Calculated properties

Ba2Br5 (Ibam), -0.75% biaxial strain in the (001) plane by r2SCAN -> cell parameter a 8.598 angstrom, b-axis length 16.90 angstrom, lattice constant c 6.317 angstrom, density 4.879 g cm⁻³, ⟨d_NN⟩ 3.226 angstrom, minimum distance from Br to its nearest neighbors 3.159 angstrom
YRuGa5 (P4/mmm) by r2SCAN -> cell parameter a 4.281 angstrom, lattice constant c 6.878 angstrom, density 7.096 g cm⁻³, ⟨d_NN⟩ 2.659 angstrom